Simulation summary

hexagonal Pt2Te (space group No. 194) by MS0 => electronic density of states near the Fermi level (within about 0.2 eV) 0.429 states/eV per atom
hexagonal Zr2Ir2SnAl (space group No. 187) by AM05 => electronic density of states near the Fermi level (within about 0.2 eV) 0.599 states/eV per atom
trigonal BaFeTeO6 (space group No. 149) by rSCAN (remark: doubtful) => me* 3.38 m_0
triclinic Cd2Zn2Hg2S3Se3 (space group No. 1), P1 configuration, 50% heteroatomic pairs by PBEsol => mean atomic volume 24.6 Å³/atom
Mg2LaTaO6 (space group R-3), +3% uniaxial strain along [11-20], other dimensions held by N12 => total energy per atom referenced to zero strain 8.962 meV/atom, uniaxial stress (tension positive) 7.919 GPa
tetragonal Hf3TaMn4 (space group No. 123) by AM05 (remark: doubtful: it includes the strain energy of another functional's geometry) => formation enthalpy -0.19 eV atom⁻¹
rhombohedral LiRuO3 (space group No. 167) by r2SCAN => lattice parameter a 5.073 Å, c-axis length 12.96 Å, density 5.384 g/cc, mean distance to the closest neighbouring atom 1.896 Å
PbPtN (space group P42/mmc) by PBEsol (remark: without LO-TO splitting) => highest-frequency Γ mode without LO–TO splitting 893 1/cm
tetragonal Au3Mg (space group No. 139) by PBEsol => electronic density of states near the Fermi level (within about 0.2 eV) 0.298 states/eV per atom, average electron speed at the Fermi level 11.35 10⁵ m/s
cubic InBi (indium bismuthide) (space group No. 225) by PBEsol (remark: without LO-TO splitting) => highest-frequency Γ mode without LO–TO splitting 97 1/cm
triclinic C18H10Cl2O2Te2 (space group No. 2) by rVV10 => mean atomic volume 12.0 Å³/atom
tetragonal TiNbGa2As2 (space group No. 99) by TM => formation enthalpy -0.56 eV atom⁻¹